a-InGaZnO₄ terminated by OH at an areal density of 6.9 nm⁻², band of the bend of OH bonded to Ga and In (mixed with the bend of NH bonded to C and Si; the lower in wavenumber of 2 such; one mode per cell) at the reacting site before the step O-H* + O-SiH2(NHtBu)* → (O)2SiH2* + tBuNH2 (earlier: SiH2(NHtBu)2 binds at O-H and loses NHtBu as tBuNH2), 1.2 nm² cell
functional: PBEsol
remark: not checked against measurements; one small patch, and a learned potential made the glass
infrared intensity per cell for polarization perpendicular to the surface: 52 km/mol

bare monoclinic HfO2(001), surface Hf atom (bonded to 5 O, and to Cl of the adsorbate; 0.9 Å below the adsorbate-free surface's top heavy atom; one of 2 alike) beside intact adsorbed AlCl3, coverage 0.95 per nm²
functional: PBEsol ΔSCF on r2SCAN+rVV10 geometries
remark: its lab check passed, but had no case like this; the surface is metastable, as it has a lower form; at best metastable, as a reacted form is lower; less sure for a transition metal in a compound
ΔBE(Hf 4f7/2) vs. the substrate peak: 0.15 eV

amorphous phase of In-Ga-Zn-O with 3:1:2 cation stoichiometry, O atom (bonded to 1 In, 1 Ga and 1 Zn; to 2 In, 1 Ga and 1 Zn without the defect; 3.01 Å from the defect) at an O vacancy (charge +2; the missing O was bonded to 3 In; nearest metals In at 2.5 Å, In at 2.6 Å, In at 3.0 Å, Zn at 3.2 Å and Zn at 3.4 Å)
functional: LAK on r2SCAN geometries
remark: such values missed their lab check; a learned potential made the glass
¹⁷O C_Q: 3.94 MHz

monoclinic gallium(III) oxide, sulfur-vacancy pair (SO–VGa), on the Ga site with 4 O neighbours at a mean 1.84 Å and the O site with 3 Ga neighbours at a mean 1.87 Å, net spin 0 μB at charge +3 and 1 μB at charge +2
functional: DD-r2SCAN + one-dimensional multiphonon theory with HSE06 coupling
remark: it has rearranged away from the named sites; the same atoms are lower as another defect; one charge is never the lowest (negative U); one vibration describes it poorly; from an extrapolated curve; near or past the s-wave limit, so it only shows fast capture; such values missed their lab check badly, and real capture can be far faster
σ_n (direct multiphonon, 300 K, q = +3): 4.3e-12 cm²

Si (silicon) [Fd3̄m, No. 227], interstitial gallium atom at a 90° Shockley partial dislocation, Burgers vector 1/6⟨112⟩, line along ⟨110⟩, glide plane (111), core structure: glide set, with the double-period reconstruction, one defect per 15.4 Å of line
functional: r2SCAN
nearest-neighbor distance of Ga at the dislocation core, charge state +1: 2.64 Å
Löwdin charge on Ga at the dislocation core in charge state +1: 0.02 e
distance of the lowest-energy site from the dislocation core centre, charge state +1: 1.8 Å
excess Voronoi volume, in the undecorated dislocation core, of the lowest-energy site for defect charge +1: 3.4 %

the reaction TiBr4(g) + 3 SiH3N(CH3)2(g) → TiSi(s) + 3 HN(CH3)2(g) + 2 SiBr2(g) + 3 H2(g)
functional: optB88-vdW//rev-vdW-DF2
remark: this method missed its lab check, putting depositions too far uphill
E_elec(products) − E_elec(reactants): 3.94 eV
ΔG_rxn (200 °C, each gas at 1 bar): 1.52 eV
ΔG_rxn (300 °C, each gas at 1 bar): 1.02 eV
ΔG_rxn (400 °C, each gas at 1 bar): 0.52 eV

hydroxylated rutile SnO₂(110) with 4.7 terminal OH and 4.7 μ-OH per nm², reaction O-H* + Sn(NEtMe)4 → O-Sn(NEtMe)3* + HNEtMe (first ligand exchange), 1.29 nm² cell
functional: rev-vdW-DF2//r2SCAN+rVV10
remark: r2SCAN+rVV10 missed its lab check on barriers; a barrierless path may exist; a lower path may exist; crowded by its periodic images; other bonds change too; sensitive to the slab's thickness
forward reaction barrier from the adsorbed state: 0.01 eV
transition-state energy relative to the separated reactants: -0.96 eV
reverse barrier from the adsorbed products: 0.80 eV

the reaction SiH(CH3)3* → SiH(CH3)2* + CH3* on Pt(111)
functional: harmonic transition-state theory on optB88-vdW//rev-vdW-DF2
remark: the same calculation in rev-vdW-DF2 missed its lab check on barriers; it probably has a faster way to split
lg(k_fwd/s⁻¹) at 200 °C: 1.3
lg(k_fwd/s⁻¹) at 300 °C: 3.1
lg(k_fwd/s⁻¹) at 400 °C: 4.3
log10 of the reverse rate coefficient in s⁻¹ per surface site at 300 °C, for unit coverages of the reacting species: -4.8
log10 of the reaction probability per incident gas molecule at 300 °C: -6.7

zincblende gallium(III) phosphide [F4̄3m, No. 216], chromium in an interstitial position (Crᵢ), in the growth that favours it most, with chemical potentials relative to the elements of -0.19 eV for Cr
functional: r2SCAN with HSE06 band edges
remark: a lower state may be missing; the defect may not keep this charge in a larger cell; an unsure finite-size correction; not checked against measurements
defect formation energy of the +3 charge state for E_F at the valence band edge: 1.75 eV

reaction NiCp(NO)* → Ni(NO)* + (Cp)* on Ni-terminated δ-Ni2Si(100) (axes b < a < c) precovered with 13.4 Si per nm², 1.05 nm² cell
functional: rev-vdW-DF2
remark: this method missed its lab check on clean surfaces' barriers; the barrier may be too high, as the path starts above the reactants' lowest state; the surface itself rearranges; the clean surface was searched harder than the layer; DFT didn't follow the whole path; it binds differently on the clean surface
coverage-induced shift of the transition-state energy from its clean-surface value, both relative to the gas phase: 0.62 eV

amorphous phase of In-Ga-Zn-O with 3:2:1 cation stoichiometry, O atom (bonded to 1 In, 1 Ga and 1 Zn; 3.78 Å from the defect) at an O vacancy with one H 3.5 Å away (charge -1; as H on metal; the missing O was bonded to 1 Ga and 3 Zn; the metals nearest to the vacant site are Zn at 1.5 Å, Ga at 1.7 Å, Zn at 2.0 Å, In at 3.3 Å and Ga at 3.5 Å)
functional: r2SCAN
remark: not checked against measurements; a learned potential made the glass; metals trap two of the electrons, and in HSE06 such forms are almost never as stable as charge +1; without the cell's charged background, about 0.2 eV higher per unit of positive charge; with the core hole its sign may differ
O 1s binding energy shift without final-state effects, relative to the O average in the defect-free film: 0.45 eV
defect-induced initial-state shift in the O 1s binding energy of the same atom: 0.05 eV

Lu₂Ni₂Al [Immm, No. 71], (010) top surface, current along [100], single crystal with fully diffuse surfaces
functional: r2SCAN + a Boltzmann size-effect model
remark: not checked against measurements; its bulk resistivity comes from a calculation that missed its lab check
thin-film resistivity at 295 K and 5 nm thickness: 15.1 micro-ohm cm
thin-film resistivity at 295 K and 10 nm thickness: 12.9 micro-ohm cm
thin-film resistivity at 295 K and 20 nm thickness: 11.7 micro-ohm cm